Computed values

crystal; symmetry; theory; remark; result
tetragonal Ti2AlAg; P4/mmm; r²SCAN; doubtful: a missing or small moment may come from starting with too little spin, or none; formation energy -0.16 eV per atom
monoclinic CuAgGa2Br8; C2; HSE06; -; "transverse speed of sound in a polycrystal 0.953 km/s; elastic Debye temperature 96.45 K"
RhCdIn; Imma; AM05; -; formation energy -0.26 eV per atom
tetragonal RuIrCu; P4/nmm; OFR2; -; density of states within about 0.2 eV of the Fermi level 0.766 states/eV per atom